Simulation summary

Sr2Hg2PAs (P-6m2); rMS-RPBEl; heat of formation -0.6 eV atom⁻¹